Simulation summary

| formula | space group | case | functional | remark | result |
|---|---|---|---|---|---|
| gaseous Si(OSiH3) | - | name: (siloxo)silicon | ωB97M-V//ωB97X-D3(BJ) | - | silicon 3p content of the orbital vacated by vertical electron removal 91 %; oxygen 2p content of the orbital vacated by vertical electron removal 7 %; RMS radius of the vertically ionized orbital 1.7 Å |
| BAs | F4̄3m | 30° partial dislocation of Shockley type, Burgers vector 1/6⟨112⟩, line along ⟨110⟩, glide plane (111), core structure: glide set, with its core atoms paired along the line, dipole array with cores 16 Å apart | dielectric-dependent r²SCAN hybrid on r²SCAN geometries | the same calculation in HSE06 missed its lab check | highest occupied electronic state of the two cores, referenced to the bulk valence band edge (bulk Eg = 1.9 eV) 0.12 eV; lowest unoccupied state above the bulk valence band maximum, over both dislocation cores, for a bulk band gap of 1.9 eV 1.16 eV |
| N dangling bond (backed by two Si and one Ga) near the interface of Si₃N₄ on the polar faces of Al₀.₂₅Ga₀.₇₅N | - | 1.1 Å into the amorphous Si3N4 from interface 1, the metal face, (0001), of Al0.25Ga0.75N against Si3N4, total charge 0, reaction: N-H + H′2 → N-H′ + HH′ | RPBE | one path at one site in one model; an end point may not be fully relaxed; the path dips below its start; not checked against measurements | energy of the reaction's starting structure, taking the isolated uncharged passivated site plus H₂ in vacuum as zero 2.31 eV |
| bare Mo(110) | - | ordered monolayer of the carboxylic acid C3H6O2 (R-COOH → RCOO* + ½ H2, R = ethyl), 4.09 molecules per nm², 2 per cell | r²SCAN+rVV10 on rev-vdW-DF2 geometries | this kind of calculation missed its lab check; such changes were mostly too negative; a carboxylate has bent over, and binds through its carbon too | work function shift relative to the uncoated surface -0.94 eV |
| R-stacked bilayer WS₂ sliding from the AbA BcB to the AbA CaC configuration | - | -2% in-plane biaxial strain, sites labeled bottom to top, uppercase for anions and lowercase for cations | optB86b-vdW | not checked against measurements; sensitive to the choice of valence shells | interlayer adhesion energy 25.15 meV/Å^2; E_barrier for interlayer sliding 13.36 meV per unit cell; area-normalized sliding barrier 1.600 meV/Å^2; ideal interlayer shear strength 451 MPa |
| process CH₂BrI(g) + e⁻ → CHBrI(g) + H⁺(g) + 2e⁻ | - | - | B2GP-PLYP-D3(BJ)//ωB97X-D3(BJ) | this method's mean absolute error is over its lab check's limit | thermodynamic threshold (T = 0 K) 17.61 eV |
| freestanding (011)-oriented Hf₀.₅Zr₀.₅O₂ thin film 8 cation layers thick, cut from the ferroelectric orthorhombic Pca2_1 phase | - | polar axis c, Hf and Zr in alternate planes, at +1.5% biaxial strain, bare, faces named by its polarization as cut | LDA on r²SCAN+rVV10 geometries | not checked against measurements | energy of the equally strained parent crystal relative to the unstrained bulk monoclinic (P21/c) phase 80.7 meV per cation |
| bare Cu(111) | - | reaction Si2Cl6 → Si(SiCl3)Cl2* + Cl*, 0.88 nm² cell, gas at 10 Pa | transition-state theory on r²SCAN+rVV10 | this method missed its lab check on sticking probabilities; a lower, reacted state exists; with estimated vibrations | log10 of net reaction events per site per second at 150 °C, disregarding competing reactions -1.0; log10 of net reaction events per site per second at 250 °C, disregarding competing reactions -0.9; log10 of net reaction events per site per second at 350 °C, disregarding competing reactions -0.7; log10 of net reaction events per site per second at 450 °C, disregarding competing reactions -0.6 |
| an O vacancy holding one H in amorphous In-Sn-Zn oxide (In:Sn:Zn = 3:1:2) | - | Fermi level at the conduction band minimum, against ½O2 and ½H2 | r2SCAN | a learned potential made the glass; not checked against measurements; some of its traps are shallow in r2SCAN, and may ionise in a larger cell | std. dev. of formation energy over sites, q = -1 0.87 eV |
| Sb_Te in free-standing monolayer 2H-MoTe₂ | - | - | r²SCAN+rVV10 | such values missed their lab check | (0/+) defect level above the top of the valence band -0.19 eV; (0/+) defect level below the bottom of the conduction band 1.36 eV; CTL (+1/0) w.r.t. vacuum -5.26 eV; (-/0) defect level above the top of the valence band 0.39 eV; (-/0) defect level below the bottom of the conduction band 0.79 eV; CTL (0/-1) w.r.t. vacuum -4.69 eV |
| bare tungsten(110) | - | tetrakis(dimethylamido)hafnium adsorbed on a full inhibitor layer of hexamethyldisilazane (bound by SiMe3(NHSiMe3) → Si2C6H18N* + ½ H2; 2.0 per nm²), 1.48 nm² supercell | r²SCAN+rVV10 | - | min. d(H···H) between adsorbate and inhibitor 2.12 Å; z-position of the precursor Hf relative to the top heavy atom of the undisturbed layer 3.0 Å; Bader charge of the adsorbate 0.01 e |
| rock-salt MgO | - | titanium on the magnesium site | r2SCAN | the spin is unsure | number of unpaired electrons per defect of charge +2 0.0; number of unpaired electrons per defect of charge +1 1; number of unpaired electrons per defect of charge 0 2; local magnetic moment on the Ti atom in charge state +1, within its PAW sphere 0.89 μB; local magnetic moment on the Ti atom in charge state 0, within its PAW sphere 1.66 μB |
| Ta(NMe2)5 adsorbed on Si(100)-(2×1), with one H on each dimer atom | - | 0.85 intact molecules per nm² | r²SCAN+rVV10 | - | distortion energy of the surface on adsorption 0.02 eV; distortion energy of the adsorbate, E_dist,ads 0.03 eV; adsorbate-surface interaction energy relative to the deformed fragments -0.78 eV; adsorption energy contribution from nonlocal vdW correlation -0.64 eV |
| InP | F4̄3m | under [110] uniaxial compressive stress | r2SCAN | past the first instability in r2SCAN | interatomic distance of the most elongated In-P neighbor pair at 14% strain in compression 2.530 Å; interatomic distance of the most elongated In-P neighbor pair at 16% strain in compression 2.525 Å; interatomic distance of the most elongated In-P neighbor pair at 18% strain in compression 2.522 Å; interatomic distance of the most elongated In-P neighbor pair at 19% strain in compression 2.524 Å; interatomic distance of the most elongated In-P neighbor pair at 20% strain in compression 2.529 Å; interatomic distance of the most elongated In-P neighbor pair at 20.5% strain in compression 2.531 Å |
| pyrrole adsorbed on bare NiSi(010), in the setting Pnma, whose b is the shortest axis | - | 0.89 intact molecules per nm² | vdW-DF2 | the thin slab distorts; the surface is metastable, as it has a lower form | shortest bond length between an C atom of the adsorbate and an Si atom of the surface 1.97 Å |
| single W adatom on Ru(0001) with 0.25 ML Co substituted into the top layer | - | - | PBEsol | the same calculation in r2SCAN+rVV10 missed its lab check on metal adatoms; the added element's arrangement is assumed | adatom adsorption energy, E_ads = E(slab+atom) − E(slab) − E(atom) -7.671 eV |
| scission of surface-bound AlH(CH₃)I into surface-bound AlHI and CH₃ on the Al/Sc termination of Al₃Sc(111) | - | - | RPBE//rev-vdW-DF2 | this method puts whole depositions too far uphill | ΔE_rxn (species adsorbed separately) 0.20 eV |
| the reaction Co(cyclo[C(CHCH3)CHCHCHCH])(EtCp)* → Co(EtCp)* + cyclo[C(CHCH3)CHCHCHCH]* on Si-terminated CoSi2(111) | - | - | rev-vdW-DF2 | this method missed its lab check; the saddle is mainly another motion than the bond's breaking | activation energy from the adsorbed reactant 1.91 eV |
| dissociative electron attachment to gas-phase ScCl₃(C₂H₄) yielding Cl⁻ and ScCl₂(C₂H₄) | - | - | B2GP-PLYP-D3(BJ)//ωB97X-D3(BJ) | not checked against measurements | thermodynamic threshold (T = 0 K) 1.11 eV |
| gaseous NbF4Cl | - | name: chlorotetrafluoroniobium | binary-encounter-Bethe (BEB) theory on Hartree-Fock orbitals with an ωB97M-V threshold | not checked against measurements; Hartree-Fock's electronic state may differ from DFT's | total ionization cross section at an incident electron energy of 15 eV 0.183 Å²; total ionization cross section at an incident electron energy of 20 eV 1.24 Å²; total ionization cross section at an incident electron energy of 30 eV 4.23 Å²; total ionization cross section at an incident electron energy of 50 eV 7.41 Å²; total ionization cross section at an incident electron energy of 70 eV 8.74 Å²; total ionization cross section at an incident electron energy of 100 eV 9.33 Å² |
| Si(001)-(2×1) with all other surface sites capped by H | - | reaction Si3H8(g) → SiH(SiH3)2* + H* (dissociative adsorption; SiH(SiH3)2 goes to the Ge atom and H to the Si atom) at the two atoms of one dimer (bare Si and bare Ge), 2.36 nm² surface cell | RPBE//r²SCAN+rVV10 | r2SCAN+rVV10 missed its lab check on barriers | ΔE‡ (from the adsorbed state) 0.27 eV; saddle-point energy relative to the separated reactants 0.41 eV; reverse barrier 1.73 eV; overall kinetic barrier (largest cumulative energy climb between any state and a later one) 0.41 eV |
| an O vacancy near the interface of amorphous HfO2 on amorphous InGaZn4O7 | - | 4.0 Å into the amorphous InGaZn4O7 from interface 2, at a site bonded to 1 Ga + 2 Zn, Fermi level at the VBM of amorphous InGaZn4O7, against O2 molecules | HISS | one site in one model; not checked against measurements | ΔEf, charge state +1 0.99 eV; ΔEf, charge state 0 3.74 eV |
| low-density a-InGaZnO₄ model with ρ = 4.75 g·cm⁻³ | - | O atom (bonded to 2 In and 1 Ga at 1.85 to 2.17 Å), quenched sample no. 5, free of defects | LAK on r²SCAN geometries | such values missed their lab check; a learned potential made the glass | C_Q(¹⁷O) -3.69 MHz |
| aqueous Si–N hydrolysis of the Si(NH₂)₂F-NH₂ cluster model of SiN_x with water as the attacking species | - | 3 additional explicit water molecules, pure water, associative pathway, not the lowest one found | ωB97M-V/SMD//B3LYP-D4 | this method missed its lab check; ωB97M-V's Si-N barriers are far below those from measured etch rates | Gibbs free energy barrier at 25 °C (largest rise from the reactants or any preceding minimum) 70.2 kJ mol⁻¹ |